compound & space group & functional & calculated band gap E$_g$ [eV] \\
\hline
trigonal B$_3$As$_2$Sb & P3m1 & PW91 & 0.74 \\